crystal & space group & case & functional & result \\
\hline
Ca$_2$Pd$_2$Si & Immm & at the lattice parameters of La$_2$Pd$_2$Si & r²SCAN & average nearest-neighbour interatomic distance 2.779 angstrom; average distance from the Ca site to its 15 nearest neighbors 3.378 angstrom \\
In2Sb2S3Se3 & R3m & +2% biaxial strain in the (0001) plane, other dimensions held & r2SCAN+D3(BJ) & average nearest-neighbour interatomic distance 2.704 angstrom; shortest bond length from Sb to its first coordination sphere 2.673 angstrom; longest center-to-vertex distance in the Sb coordination polyhedron 2.999 angstrom \\
Ga$_3$Al$_2$AsSb$_4$ & R3m & -2.4% axial strain along [0001] at fixed cross-section & r²SCAN & average nearest-neighbour interatomic distance 2.578 angstrom; shortest bond length from As to its first coordination sphere 2.428 angstrom; longest center-to-vertex distance in the As coordination polyhedron 2.568 angstrom \\
ordered Mg$_{0.5}$Zn$_{0.5}$O & P3m1 & +2% biaxial (0001) strain at constant perpendicular cell length & r²SCAN & average nearest-neighbour interatomic distance 2.000 angstrom; shortest bond length from O to its first coordination sphere 1.991 angstrom; longest center-to-vertex distance in the O coordination polyhedron 2.016 angstrom \\